crystal & space group & case & method & result \\
\hline
LaSc2Ni & P4/mmm, #123 & nickel-site cobalt, on 1 of 8 sublattice sites & hybrid DFT (HSE06) & N(E) within ~0.4 eV of EF 0.837 states/eV per atom \\
HfTiSi & P-62m & (10-10) surface, 12.0 Å film & DFT (r2SCAN) & average nearest-neighbour interatomic distance 2.625 Å; film thickness (nucleus to nucleus) 10.57 Å; separation of the closest pair of atoms 2.529 Å \\